tetragonal NiGaAlO₄ (space group P4₁22) by r²SCAN+U+rVV10 (remark: without scattering by spins) => lattice thermal conductivity along a at 300 K by the Boltzmann equation in r2SCAN+U 40.02 W/(m K), lattice thermal conductivity along b at 300 K by the Boltzmann equation in r2SCAN+U 40.02 W/(m K), lattice thermal conductivity along c at 300 K by the Boltzmann equation in r2SCAN+U 41.74 W/(m K), mean lattice thermal conductivity with one isotope of each element at 300 K by the Boltzmann equation in r2SCAN+U 41.36 W/(m K), lattice thermal conductivity in its best direction at 300 K by the Boltzmann equation in r2SCAN+U 41.74 W/(m K)
monoclinic titanium(II) oxide (space group C2/m) by r²SCAN+U (remark: without scattering by electrons or spins) => lattice thermal conductivity along a at 300 K by the Boltzmann equation in r2SCAN+U 22.90 W/(m K), lattice thermal conductivity along b at 300 K by the Boltzmann equation in r2SCAN+U 21.93 W/(m K), lattice thermal conductivity along c at 300 K by the Boltzmann equation in r2SCAN+U 19.07 W/(m K), lattice thermal conductivity in its best direction at 300 K by the Boltzmann equation in r2SCAN+U 22.90 W/(m K), mean lattice thermal conductivity with one isotope of each element at 300 K by the Boltzmann equation in r2SCAN+U 21.68 W/(m K) [measured: TiO (cubic NaCl type, Fm-3m): thermal conductivity = 11 W/(m K)]